{"compound": "the reaction Ir(acac)(CO)2* + O* → Ir(CH3C(O)CC(CH3)O)(CO)2* + OH* on Ir(111) precovered with 7.4 O per nm²", "system": "1.61 nm² cell, acac: acetylacetonate", "method": "harmonic transition-state theory on RPBE//rev-vdW-DF2", "remark": "the barrier may be far too high, as the path may not begin at the reactant's lowest pose; may be too fast, as any rise to the separated fragments isn't counted", "base-10 logarithm of the per-site forward rate constant in s⁻¹ at 200 °C and unit coverages": -16.7, "base-10 logarithm of the per-site forward rate constant in s⁻¹ at 300 °C and unit coverages": -11.8, "base-10 logarithm of the per-site forward rate constant in s⁻¹ at 400 °C and unit coverages": -8.3}
{"compound": "a-In–Ga–Zn–O with cation ratio In:Ga:Zn = 5:1:3", "system": "O atom (neighbours Ga at 1.81 Å (which has 4 O), In at 2.10 Å (6 O), In at 2.27 Å (5 O); 3.37 Å from the defect) at an O vacancy (charge 0; the missing O was bonded to 4 In; nearest metals In at 1.8 Å, In at 1.9 Å, In at 1.9 Å, In at 3.6 Å and In at 3.7 Å)", "method": "LAK ΔSCF on r²SCAN geometries", "remark": "not checked against measurements; a learned potential made the glass", "E_B(O 1s) − ⟨E_B(O 1s, defect-free film)⟩ [eV]": -0.39}
{"compound": "gaseous MnCp(CO)(CNMe)", "system": "name: carbonyl(cyclopentadienyl)(methyl isocyanide)manganese", "method": "G0W0@ωB97X-D3(BJ)//ωB97X-D3(BJ)", "remark": "not checked against measurements; a ground state's spin is unsure", "binding energy of the occupied level numbered 7 from the HOMO, degenerate sets counted once [eV]": 8.8, "binding energy of the occupied level numbered 8 from the HOMO, degenerate sets counted once [eV]": 9.2, "binding energy of the occupied level numbered 9 from the HOMO, degenerate sets counted once [eV]": 12.6, "binding energy of the occupied level numbered 10 from the HOMO, degenerate sets counted once [eV]": 12.7, "binding energy of the occupied level numbered 11 from the HOMO, degenerate sets counted once [eV]": 13.0, "binding energy of the occupied level numbered 12 from the HOMO, degenerate sets counted once [eV]": 13.5}
{"compound": "Al2O3 on (0001)-oriented GaN", "system": "N atom (bonded to 4 Ga at 1.90 to 1.95 Å; 3.2 Å from the defect's centre; 1.7 Å into the GaN from the interface at the Ga face (0001) of GaN) at an N vacancy with added O (charge +1; 1.5 Å into the GaN from the interface at the Ga face (0001) of GaN) in a stack", "method": "PBEsol ΔSCF on HSE06 geometries", "remark": "atoms' shifts narrowly missed their lab check; one small model of the interface; the glass has partly ordered", "N 1s core-level shift (CLS) from the mean binding energy inside the GaN in the absence of the defect [eV]": 0.40, "N 1s binding energy shift due to initial-state effects, relative to the line averaged over the GaN interior before the defect is introduced [eV]": 0.26, "contribution of final-state effects to the nitrogen 1s XPS peak shift from the mean position inside the GaN without the defect [eV]": 0.14}
{"compound": "Ar at the fcc Cu Σ5 (310)[001] symmetric tilt GB", "system": "Cu substitutional site, 1.1 Å off the boundary plane, 1 solute/0.81 nm²", "method": "DFT (r2SCAN)", "remark": "this method missed its lab check", "segregation energy relative to a substitutional site in bulk Cu (negative = favorable segregation) [eV]": -1.41}
{"compound": "fifth transition state in the aqueous cleavage of the Si-N bond of Si(SiH3)2(NH2)-NHSiH3 (a cluster model of silicon-rich nitride) by OH⁻", "system": "3 further explicit waters, etchant at 1 mol/L, associative path; at this point: 2 Si-N bonds break and H transfer", "method": "ωB97M-V/SMD//B3LYP-D4", "Wiberg bond index of the Si–N bond to the leaving group": 0.20, "intrinsic atomic orbital (IAO) charge on the Si center [e]": 1.11, "leaving N atom charge (IAO) [e]": -0.98}
{"compound": "threefold-coordinated Si atom with one dangling bond and three O neighbours, near the interface between SiO2 and Si0.5Ge0.5(001) strained to the Si lattice", "system": "3.6 Å into the amorphous SiO2 from interface 2, total charge 0, reaction: Si-H + NH3 → Si-NH2 + H2", "method": "hybrid DFT (HSE06)", "remark": "one path at one site in one model; an end point may not be fully relaxed; the products have a lower arrangement; not checked against measurements", "FS energy vs. lone neutral passivated center and NH3(g) [eV]": -0.02}
{"compound": "monoclinic gallium sesquioxide", "system": "N at the O position next to the H interstitial (N_O–H_i), O sublattice position coordinated by 3 Ga atoms, mean separation 1.91 Å, total spin magnetization 1 μB (charge state +3), 0 μB (charge state +2), metastable state of the +2 defect", "method": "DFT (r2SCAN)", "remark": "the pair isn't bound at some charges; the host also self-traps holes; such energies were too low in their lab check", "optical ionization energy (vertical) for hole detrapping from charge +3 [eV]": 2.40}